DFT results

Within rev-vdW-DF2, the reaction Ni(CH2CHCH2)(Cp)* → Ni(CH2CHCH2)* + (Cp)* on Ni-terminated δ-Ni2Si(100) (axes b < a < c) precovered with 3.8 Cl per nm² (1.05 nm² cell) (remark: the layer rearranges into a higher form than its reference, and a lower one may exist; close to its periodic image, so may depend on the cell's size; DFT didn't follow the whole path) is found to have a Ni-C distance in the transition state (breaking bond) of 2.42 Å, a magnitude of the transition state's imaginary frequency (rigid slab) of 54 cm-1, a net Bader charge on the adsorbate in the transition state of -0.25 e and a zero-point correction to the forward barrier of 0.00 eV. Within rev-vdW-DF2, the reaction Ni(CH2CHCH2)(Cp)* → Ni(CH2CHCH2)* + (Cp)* on Si-terminated NiSi2(111) precovered with 7.8 Cl per nm² (lateral cell area: 1.15 nm²) (remark: the surface itself rearranges; the layer rearranges into a higher form than its reference, and a lower one may exist; DFT didn't follow the whole path) is found to have a Ni-C distance in the transition state (breaking bond) of 2.70 Å, a magnitude of the transition state's imaginary frequency (rigid slab) of 47 cm-1, a net Bader charge on the adsorbate in the transition state of -0.49 e and a zero-point correction to the forward barrier of -0.09 eV.